{"formula": "half-Heusler LiInGe", "sg": "F4̄3m", "case": "(110) surface plane", "xc": "PET-MAD", "ΔE_ads of undissociated H₂O (relaxed and computed with an ML potential) [eV]": -0.80}